LAK run on 3C-SiC in F-43m, V substituting for Si, 12.5% V finished: net spin magnetization integrated over the cell = 1 μ_B, largest on-site spin moment = 1.003 μ_B